DFT results

HISS gives Mg2AgGaSe4 (magnesium silver gallium selenide) (space group I-42m, tetragonal) a calculated bandgap energy of 2.9 eV.
r2SCAN+D3(BJ) predicts that NaMg2AlS4 (sodium magnesium aluminum sulfide) (space group I-42m, tetragonal) (-2.4% biaxial strain in the (100) plane) has a calculated bandgap energy of 4.2 eV.
TM gives ScAg3As2O8 (space group C2/m, monoclinic) (+2% uniaxial strain along [010]) a calculated bandgap energy of 0.9 eV.
QSGW gives InAl3N4 (space group P3m1) a calculated bandgap energy of 3.4 eV.
HISS predicts that Mg2La2Cu2Si3Ge (space group C2, monoclinic) (on the lattice of Mg2La2Ag2Si3Ge) has a calculated bandgap energy of 0.0 eV.
HSE06 gives RbTcF6 (space group Fm-3m) (+1% biaxial strain in the (110) plane) (remark: doubtful) a calculated bandgap energy of 2.1 eV.
optB88-vdW gives ordered Hf0.25Ti0.75 (space group P4/mmm, tetragonal) a calculated bandgap energy of 0.0 eV.
mBJ predicts that Rb2CdF2I2 (space group I4/mmm, tetragonal) (-1% biaxial strain in the (001) plane) has a calculated bandgap energy of 4.2 eV.